{"compound": "tetragonal Rb2TeBr6", "space_group": "I4/m", "system": "(101)-oriented surface, 18.6-Å-thick slab", "method": "MACE-MPA-0+D3(BJ) (machine-learned potential)", "surface energy γ [J/m^2]": 0.15}
{"compound": "monoclinic Sc4CN", "space_group": "P2/m", "system": "Va_N (q = 0), 24-atom cell, chemical potentials of the pure elements", "method": "GGA-PBEsol", "E_f [eV]": 4.53}
{"compound": "pyrochlore Ca2Nb2O7", "system": "Bi_Ca, 1 in every 8 substituted", "method": "r2SCAN+D3(BJ)", "calculated largest spacing between adjacent energy levels near the Fermi level [eV]": 2.001, "calculated energy separation between the highest filled and lowest empty states [eV]": 0.000, "experiment": "undoped Ca2Nb2O7 (phase not stated): band gap = 4.3 eV (powder)"}
{"compound": "Fe2Co3", "system": "(0001) surface slab, slab thickness ca. 10 Å, Miller indices {111} in the underlying cubic lattice, Mn substitution at the outermost Fe positions", "method": "r²SCAN", "remark": "doubtful", "vacuum work function [eV]": 4.70}
{"compound": "orthorhombic ordered Mg0.6Zn0.4", "space_group": "Immm", "method": "r²SCAN", "atomic volume [Å³/atom]": 19.1}
{"compound": "monoclinic In3NPSb", "space_group": "Cm", "system": "P_N (q = 0) (site 2 of 2), 36 atoms per supercell", "method": "r²SCAN", "average outward displacement of the defect's nearest neighbors [angstrom]": 0.309, "largest host-atom relaxation distance [angstrom]": 0.353}
{"compound": "Ca2La3Ir2", "space_group": "C2/m", "method": "SevenNet-0 (machine-learned potential)", "compression modulus [GPa]": 36}
{"compound": "MoNi3", "space_group": "Pmmn", "system": "(001) surface, 8.8 Å film", "method": "AM05", "vacuum work function [eV]": 4.12}
{"compound": "cubic Sc3SnO", "space_group": "Pm-3m", "method": "AM05", "average DOS within approximately ±0.4 eV of the Fermi level [states/eV per atom]": 0.970}
{"compound": "PtS2", "space_group": "Fd-3m", "system": "(001) surface, 7.5 Å film", "method": "DFT-LDA", "calculated bandgap [eV]": 0.00, "experiment": "bulk PtS2 (P-3m1): band gap = 0.95 eV (layer-type structure)"}
{"compound": "orthorhombic Rb2SSe2", "space_group": "Cmc21", "method": "GGA-PBEsol", "atomic volume [Å³/atom]": 31.9}
{"compound": "monoclinic GeSi4C4Sn", "space_group": "Cm", "method": "HSE12s", "average DOS within approximately ±0.4 eV of the Fermi level [states/eV per atom]": 0.081}
{"compound": "rhombohedral Mg2TiIn3S8", "space_group": "R-3m", "system": "Al_Mg, 1 in every 4 substituted", "method": "r²SCAN", "average DOS within approximately ±0.4 eV of the Fermi level [states/eV per atom]": 0.192, "spin polarization ratio near the Fermi energy [%]": 69.17, "total spin magnetic moment of the cell [μ_B]": 2.862, "maximum site-projected spin moment [μ_B]": 1.065}
{"compound": "monoclinic ordered HgSe0.2Te0.8", "space_group": "Cm", "system": "(010)-oriented surface, 4.6-Å-thick slab", "method": "HSE", "conduction band minimum below the vacuum level [eV]": 3.59}
{"compound": "tetragonal ordered CdSe0.5Te0.5", "space_group": "P4/nmm", "system": "(100)-oriented surface, 8.3-Å-thick slab", "method": "r²SCAN", "ionization energy [eV]": 5.07}
{"compound": "CaAuAl", "space_group": "P-62m", "system": "(10-10) surface, 18.5 Å film", "method": "SOGGA", "surface energy γ [J/m^2]": 1.04}